Simulation summary

Crystal; Space group; System; expt.; Functional; Remark; Result
Cu2Al2SeS3; C2, No. 5; -; -; PET-OMAD-S (machine-learned potential); -; lowest q = 0 optical phonon frequency ν_opt (minus sign if imaginary) 65.79 1/cm
Mg6TiO8; Fm-3m; -; -; PBEsol; doubtful; electron effective mass 2.73 m₀
Sr2SSe; R3m, No. 160; -; -; HSE06; -; theoretical band gap 3.32 eV
TiIr; Cmmm, No. 65; biaxially strained by +1.5% in the (001) plane; -; r2SCAN; -; "cell length a 6.026 angstrom; unit cell dimension b 6.945 angstrom; c 2.896 angstrom; density 13.15 g/cm^3; mean nearest-neighbour (NN) spacing 2.672 angstrom; d_min(Ir–first shell) 2.672 angstrom"
SnZr3STe7; P3m1; -; -; SCAN+rVV10; -; electronic density of states near the Fermi level (within about 0.4 eV) 0.281 states/eV per atom
perovskite cadmium metastannate; -; -; a = 7.8 Å (distorted perovskite, pseudocubic cell, on the paper's own axes), density 7.615 g/cm³ (perovskite type, X-ray cell volume); PBEsol; -; "cell length a 5.595 angstrom; unit cell dimension b 7.914 angstrom; c 5.476 angstrom; density 7.645 g/cm^3; mean nearest-neighbour (NN) spacing 2.105 angstrom"
Ga4AsSb3; Pmm2, No. 25; -; GaAs0.25Sb0.75 (alloy, F-43m): band gap 0.68 eV (polycrystal, 300 K, optical); PBEsol; -; theoretical band gap 0.00 eV
YZn5Sb; P4/mmm, No. 123; -; -; PBEsol; -; "electronic density of states near the Fermi level (within about 0.2 eV) 0.469 states/eV per atom; Voigt–Reuss–Hill shear modulus 31.51 GPa; E_Hill 81.65 GPa; second-order elastic constant C11 96.47 GPa; second-order elastic constant C12 55.27 GPa; second-order elastic constant C13 42.23 GPa"
Cu2ZnSiSe2Te2; Fmm2; -; -; r2SCAN; -; atomic volume 23.8 A^3/atom
rock-salt YN; Fm-3m; +3% uniaxial strain along [001], other dimensions held; -; optB88-vdW; without LO-TO splitting; highest phonon wavenumber at q = 0 (without LO–TO splitting) 210 1/cm
NaLiCs2S2; C2/m, No. 12; -; -; B1WC; -; theoretical minimum direct band gap 3.060 eV
WZr3Si3Ge; Pm, No. 6; -; -; PET-OMat-S (machine-learned potential); -; bulk modulus B 142 GPa
Al5As4Sb; I-4; -1.6% uniaxial strain along [001]; -; r2SCAN; -; atomic volume 23.9 A^3/atom
MgGa2HfO6; R3, No. 146; -; -; r2SCANh+SOC; -; theoretical minimum direct band gap 5.306 eV
Ta3TiV2C6; P3m1; -; -; optPBE-vdW; -; electronic density of states near the Fermi level (within about 0.4 eV) 0.427 states/eV per atom
YSbV2O8; P2, No. 3; -; -; r2SCAN; -; formation energy per atom -2.55 eV atom⁻¹